First-principles data

Calculations on Zn2SiO4 (I-42m) (at 300 K) with r²SCAN yield a cubic anharmonicity of the forces at classical thermal amplitudes as a percentage of the harmonic term of 15, a percentage share of four-phonon interactions in the scattering of heat-conducting phonons of 9 and a 100 × κC/(κP + κC) of 1.

Calculations on RhAsS (Pca21) (300 K) with r²SCAN yield a cubic anharmonicity of the forces at classical thermal amplitudes as a percentage of the harmonic term of 11, a percentage share of four-phonon interactions in the scattering of heat-conducting phonons of 2 and a 100 × κC/(κP + κC) of 0.00.

Calculations on Rb2LuScS4 (P-3m1) (300 K) with r2SCAN+rVV10 yield a cubic anharmonicity of the forces at classical thermal amplitudes as a percentage of the harmonic term of 19, a percentage share of four-phonon interactions in the scattering of heat-conducting phonons of 8 and a 100 × κC/(κP + κC) of 2.

With r²SCAN, we obtain for CdSiN2 (I-42d) (300 K) a cubic anharmonicity of the forces at classical thermal amplitudes as a percentage of the harmonic term of 13, a percentage share of four-phonon interactions in the scattering of heat-conducting phonons of 5 and a 100 × κC/(κP + κC) of 1.

With r2SCAN+rVV10, we obtain for La4N2Te2Se (C2/m) (600 K) a cubic anharmonicity of the forces at classical thermal amplitudes as a percentage of the harmonic term of 21, a percentage share of four-phonon interactions in the scattering of heat-conducting phonons of 12 and a 100 × κC/(κP + κC) of 10.

Calculations on SiC (P63mc) (at 300 K) with r²SCAN yield a cubic anharmonicity of the forces at classical thermal amplitudes as a percentage of the harmonic term of 10, a percentage share of four-phonon interactions in the scattering of heat-conducting phonons of 1 and a 100 × κC/(κP + κC) of 1.

Calculations on BaLaON (Pca21) (300 K) with r²SCAN yield a cubic anharmonicity of the forces at classical thermal amplitudes as a percentage of the harmonic term of 18, a percentage share of four-phonon interactions in the scattering of heat-conducting phonons of 8 and a 100 × κC/(κP + κC) of 5.

With r2SCAN+rVV10, we obtain for Ba2CaSe3 (P-3m1) (600 K) a cubic anharmonicity of the forces at classical thermal amplitudes as a percentage of the harmonic term of 26, a percentage share of four-phonon interactions in the scattering of heat-conducting phonons of 16 and a 100 × κC/(κP + κC) of 7.

With r²SCAN, we obtain for Pt2GaCrO8 (Cmmm) (300 K) a cubic anharmonicity of the forces at classical thermal amplitudes as a percentage of the harmonic term of 12, a percentage share of four-phonon interactions in the scattering of heat-conducting phonons of 5 and a 100 × κC/(κP + κC) of 1.

With r²SCAN, we obtain for rock-salt terbium nitride (600 K) a cubic anharmonicity of the forces at classical thermal amplitudes as a percentage of the harmonic term of 17, a percentage share of four-phonon interactions in the scattering of heat-conducting phonons of 23 and a 100 × κC/(κP + κC) of 3.

With r²SCAN, we obtain for SrHfWO6 (P-31c) (at 600 K) a cubic anharmonicity of the forces at classical thermal amplitudes as a percentage of the harmonic term of 21, a percentage share of four-phonon interactions in the scattering of heat-conducting phonons of 12 and a 100 × κC/(κP + κC) of 23.

Calculations on Ag2Cr3SbS8 (R-3m) (300 K) with r²SCAN yield a cubic anharmonicity of the forces at classical thermal amplitudes as a percentage of the harmonic term of 17, a percentage share of four-phonon interactions in the scattering of heat-conducting phonons of 8 and a 100 × κC/(κP + κC) of 3.